Calculated properties

* K3AuSn4 intermetallic in Pmmn: DFT (r2SCAN) root-mean-square displacement of K along one axis at 298 K 0.210 angstrom, root-mean-square displacement of Au along one axis at 298 K 0.155 angstrom, root-mean-square displacement of Sn along one axis at 298 K 0.157 angstrom
* elpasolite Cs2LiYCl6: r²SCAN+rVV10 root-mean-square displacement of Cs along one axis at 298 K 0.150 angstrom, root-mean-square displacement of Li along one axis at 298 K 0.174 angstrom, root-mean-square displacement of Y along one axis at 298 K 0.107 angstrom, root-mean-square displacement of Cl along one axis at 298 K 0.149 angstrom
* Cr3MoSe8 in Pm: r²SCAN+rVV10 root-mean-square displacement of Cr along one axis at 298 K 0.083 angstrom, root-mean-square displacement of Mo along one axis at 298 K 0.077 angstrom, root-mean-square displacement of Se along one axis at 298 K 0.086 angstrom
* Be2TeSe in I-42d: DFT (r2SCAN) root-mean-square displacement of Be along one axis at 298 K 0.095 angstrom, root-mean-square displacement of Te along one axis at 298 K 0.077 angstrom, root-mean-square displacement of Se along one axis at 298 K 0.078 angstrom
* Ba2P2TeO9 in P-1: DFT (r2SCAN) root-mean-square displacement of Ba along one axis at 298 K 0.099 angstrom, root-mean-square displacement of P along one axis at 298 K 0.085 angstrom, root-mean-square displacement of Te along one axis at 298 K 0.083 angstrom, root-mean-square displacement of O along one axis at 298 K 0.113 angstrom
* spinel ZnCo2O4: r²SCAN+U root-mean-square displacement of Zn along one axis at 298 K 0.065 angstrom, root-mean-square displacement of Co along one axis at 298 K 0.049 angstrom, root-mean-square displacement of O along one axis at 298 K 0.061 angstrom
* magnesium ruthenium fluoride MgRuF6 in R-3: DFT (r2SCAN) root-mean-square displacement of Mg along one axis at 298 K 0.094 angstrom, root-mean-square displacement of Ru along one axis at 298 K 0.081 angstrom, root-mean-square displacement of F along one axis at 298 K 0.116 angstrom
* RaAc2PtO5 in P4/mbm: DFT (r2SCAN) root-mean-square displacement of Ra along one axis at 298 K 0.103 angstrom, root-mean-square displacement of Pt along one axis at 298 K 0.064 angstrom, root-mean-square displacement of Ac along one axis at 298 K 0.071 angstrom, root-mean-square displacement of O along one axis at 298 K 0.098 angstrom
* sodium aluminum iodide NaAlI4 in Pnma: r²SCAN+rVV10 root-mean-square displacement of Na along one axis at 298 K 0.241 angstrom, root-mean-square displacement of Al along one axis at 298 K 0.168 angstrom, root-mean-square displacement of I along one axis at 298 K 0.200 angstrom
* cesium rubidium protactinium selenide Cs2RbPaSe4 in P2/m: r²SCAN+rVV10 root-mean-square displacement of Cs along one axis at 298 K 0.227 angstrom, root-mean-square displacement of Rb along one axis at 298 K 0.142 angstrom, root-mean-square displacement of Pa along one axis at 298 K 0.097 angstrom, root-mean-square displacement of Se along one axis at 298 K 0.121 angstrom
* Mg(OH)F in Pnma: DFT (r2SCAN) root-mean-square displacement of Mg along one axis at 298 K 0.079 angstrom, root-mean-square displacement of O along one axis at 298 K 0.083 angstrom, root-mean-square displacement of H along one axis at 298 K 0.162 angstrom, root-mean-square displacement of F along one axis at 298 K 0.093 angstrom
* rubidium palladium fluoride Rb2PdF4 in P4/mmm: DFT (r2SCAN) root-mean-square displacement of Rb along one axis at 298 K 0.151 angstrom, root-mean-square displacement of Pd along one axis at 298 K 0.121 angstrom, root-mean-square displacement of F along one axis at 298 K 0.150 angstrom
* yttrium zirconium oxide Y4Zr3O12 in P1: DFT (r2SCAN) root-mean-square displacement of Y along one axis at 298 K 0.064 angstrom, root-mean-square displacement of Zr along one axis at 298 K 0.062 angstrom, root-mean-square displacement of O along one axis at 298 K 0.078 angstrom
* δ-Pd2Al3: DFT (r2SCAN) root-mean-square displacement of Pd along one axis at 298 K 0.068 angstrom, root-mean-square displacement of Al along one axis at 298 K 0.082 angstrom
* beryllium telluride BeTe in R-3m: r²SCAN+rVV10 root-mean-square displacement of Be along one axis at 298 K 0.128 angstrom, root-mean-square displacement of Te along one axis at 298 K 0.113 angstrom
* Ba4OCl6 in P63mc: r²SCAN+rVV10 root-mean-square displacement of Ba along one axis at 298 K 0.121 angstrom, root-mean-square displacement of O along one axis at 298 K 0.116 angstrom, root-mean-square displacement of Cl along one axis at 298 K 0.143 angstrom
* CaMnO2 in Pmmn: r²SCAN+U root-mean-square displacement of Ca along one axis at 298 K 0.070 angstrom, root-mean-square displacement of Mn along one axis at 298 K 0.083 angstrom, root-mean-square displacement of O along one axis at 298 K 0.081 angstrom
* baddeleyite TiO2: DFT (r2SCAN) root-mean-square displacement of Ti along one axis at 298 K 0.058 angstrom, root-mean-square displacement of O along one axis at 298 K 0.070 angstrom
* C2H6NiO6 in P21/c: r²SCAN+U+rVV10 root-mean-square displacement of Ni along one axis at 298 K 0.102 angstrom, root-mean-square displacement of H along one axis at 298 K 0.195 angstrom, root-mean-square displacement of C along one axis at 298 K 0.126 angstrom, root-mean-square displacement of O along one axis at 298 K 0.134 angstrom
* In6TeO12 in R-3: DFT (r2SCAN) root-mean-square displacement of In along one axis at 298 K 0.069 angstrom, root-mean-square displacement of Te along one axis at 298 K 0.054 angstrom, root-mean-square displacement of O along one axis at 298 K 0.081 angstrom
* Ge3N4 in P31c: DFT (r2SCAN) root-mean-square displacement of Ge along one axis at 298 K 0.055 angstrom, root-mean-square displacement of N along one axis at 298 K 0.071 angstrom
* NbS3-HP in P21/m: r²SCAN+rVV10 root-mean-square displacement of Nb along one axis at 298 K 0.073 angstrom, root-mean-square displacement of S along one axis at 298 K 0.086 angstrom
* PdTiTeO6 in P-31c: DFT (r2SCAN) root-mean-square displacement of Pd along one axis at 298 K 0.069 angstrom, root-mean-square displacement of Ti along one axis at 298 K 0.075 angstrom, root-mean-square displacement of Te along one axis at 298 K 0.061 angstrom, root-mean-square displacement of O along one axis at 298 K 0.078 angstrom
* manganese rhodium selenide MnRh2Se4 in Fd-3m: DFT (r2SCAN) root-mean-square displacement of Mn along one axis at 298 K 0.092 angstrom, root-mean-square displacement of Rh along one axis at 298 K 0.072 angstrom, root-mean-square displacement of Se along one axis at 298 K 0.080 angstrom